[scalar-relativistic LDA] isolated system of one neutral lithium atom and one neutral calcium atom, lowest electronic state found, head-on collision, by centre-of-mass energy (remark: not checked against measurements): turning-point distance for a collision energy of 1000 eV = 0.2476 Å, turning-point distance for a collision energy of 3000 eV = 0.1318 Å
[scalar-relativistic r2SCAN] an isolated pair of neutral Ne and Mn atoms, lowest electronic state found, head-on collision, by centre-of-mass energy (remark: not checked against measurements): turning-point distance for a collision energy of 1 eV = 1.938 Å, turning-point distance for a collision energy of 3 eV = 1.625 Å, turning-point distance for a collision energy of 10 eV = 1.348 Å, turning-point distance for a collision energy of 30 eV = 1.096 Å, turning-point distance for a collision energy of 100 eV = 0.818 Å, turning-point distance for a collision energy of 300 eV = 0.587 Å
[scalar-relativistic Hartree-Fock] isolated system of one neutral lutetium atom and one neutral thallium atom, lowest electronic state found, head-on collision, by centre-of-mass energy (remark: not checked against measurements; lacks spin-orbit coupling, which matters here): turning-point distance for a collision energy of 1 eV = 2.366 Å, turning-point distance for a collision energy of 3 eV = 2.185 Å, turning-point distance for a collision energy of 10 eV = 1.897 Å, turning-point distance for a collision energy of 30 eV = 1.596 Å, turning-point distance for a collision energy of 100 eV = 1.275 Å
[scalar-relativistic CCSD(T)] isolated system of one neutral sulfur atom and one neutral rubidium atom, lowest electronic state found, head-on collision, by centre-of-mass energy (remark: not checked against measurements): turning-point distance for a collision energy of 1 eV = 2.013 Å, turning-point distance for a collision energy of 3 eV = 1.883 Å, turning-point distance for a collision energy of 10 eV = 1.634 Å, turning-point distance for a collision energy of 30 eV = 1.345 Å, turning-point distance for a collision energy of 100 eV = 1.053 Å, turning-point distance for a collision energy of 300 eV = 0.776 Å